DFT results

Formula  Symmetry  System  Theory  Volume [Å³/atom]
SnAl2PbO6  P4/mmm  -  PBEsol  10.4
ordered MgGe0.5Si0.5O3  Cc  +2.4% uniaxial strain along [001]  MACE-MPA-0 (machine-learned potential)  11.2